Calculated properties

Formula & Space group & Case & Theory & Remark & Result \\
\hline
sinoite (disilicon dinitride oxide) & - & Mo$_{\mathrm{i}}$ & r2SCAN meta-GGA & - & nearest-neighbour Mo–N distance, charge state -3 2.25 Å \\
ScAl7N8 & Cm & Mo on Sc's site, an ordered alloy & r2SCAN meta-GGA & - & nearest-neighbour Mo–N distance, charge state -1 2.04 Å; Δr(Mo) from the lattice site, q = -1 0.47 Å; nearest-neighbour Mo–N distance, charge state -2 2.12 Å; Δr(Mo) from the lattice site, q = -2 0.34 Å \\
ordered Ga$_{0.125}$Al$_{0.875}$N & Cm, no. 8 & Mo$_{\mathrm{Ga}}$, atomically ordered alloy & r2SCAN meta-GGA & this charge state isn't settled & nearest-neighbour Mo–N distance, charge state 0 2.05 Å; Δr(Mo) from the lattice site, q = 0 0.13 Å \\
Al$_{3}$YN$_{4}$ & Cm, no. 8 & Mo$_{\mathrm{Al}}$, atomically ordered alloy, substitution at the 2a Wyckoff site, 4 neighbouring N atoms, average site–N distance 1.95 Å & r2SCAN meta-GGA & - & nearest-neighbour Mo–N distance, charge state +3 1.84 Å; Δr(Mo) from the lattice site, q = +3 0.03 Å; nearest-neighbour Mo–N distance, charge state +2 1.88 Å; Δr(Mo) from the lattice site, q = +2 0.11 Å; nearest-neighbour Mo–N distance, charge state +1 1.97 Å; Δr(Mo) from the lattice site, q = +1 0.19 Å \\
hexagonal boron nitride & - & Mo$_{\mathrm{B}}$ & r2SCAN+rVV10 & - & nearest-neighbour Mo–N distance, charge state -2 2.03 Å; Δr(Mo) from the lattice site, q = -2 1.49 Å \\
ordered In$_{0.125}$Al$_{0.875}$N & Cm, no. 8 & Mo$_{\mathrm{Al}}$, chemically ordered alloy, 4b site, 4 N neighbors, mean bond length 1.90 Å & r2SCAN meta-GGA & - & nearest-neighbour Mo–N distance, charge state +3 1.86 Å; Δr(Mo) from the lattice site, q = +3 0.05 Å; nearest-neighbour Mo–N distance, charge state +2 1.91 Å; Δr(Mo) from the lattice site, q = +2 0.08 Å; nearest-neighbour Mo–N distance, charge state +1 2.00 Å; Δr(Mo) from the lattice site, q = +1 0.15 Å \\
wurtzite gallium(III) nitride & P6$_{3}$mc, no. 186 & Mo$_{\mathrm{i}}$ & DD-RSH-CAM & - & nearest-neighbour Mo–N distance, charge state +5 1.73 Å; nearest-neighbour Mo–N distance, charge state +4 1.73 Å; nearest-neighbour Mo–N distance, charge state +3 2.03 Å; nearest-neighbour Mo–N distance, charge state +2 2.06 Å; nearest-neighbour Mo–N distance, charge state +1 2.22 Å \\